bixbyite indium oxide, Mg-on-In substitution, charge +1, spin 1, on the In site with 6 O at a mean 2.19 Å, about C1 symmetry by DD-PBE0 on HSE06 geometries (remark: a lower, rearranged state exists) -> net spin on all the In atoms -0.05 electrons, net spin on all the Mg atoms -0.01 electrons, net spin on all the O atoms 2.06 electrons